With r²SCAN, we obtain for Sc3Cu (Pnma) a number of electrons per f.u. not assigned to any atom of 0.56. With r²SCAN, we obtain for Zr8Sb (I4/mmm) a number of electrons per f.u. not assigned to any atom of 0.04. With r²SCAN, we obtain for Mg4In3 (I4/mmm) a number of electrons per f.u. not assigned to any atom of 0.09. Calculations on Ba5Ag2Sn (I4/mcm) with r²SCAN yield a number of electrons per f.u. not assigned to any atom of 0.07. With r²SCAN, we obtain for Ba6H8S (R-3) a number of electrons per f.u. not assigned to any atom of 0.11. With r²SCAN, we obtain for Ca6AlSi2 (Immm) a number of electrons per f.u. not assigned to any atom of 0.56. Calculations on Ba6Si2Sb (Immm) with r²SCAN yield a number of electrons per f.u. not assigned to any atom of 0.23. Calculations on Hf3TiCu2 (P4mm) with r²SCAN yield a number of electrons per f.u. not assigned to any atom of 0.25.